First-principles data

Within HSE12, the point defect Hf(Co) in CoSn2 (space group No. 140) (1 out of 8) is found to have a D(E) averaged from about 0.4 eV below to about 0.4 eV above E_F of 0.328 states/eV per atom.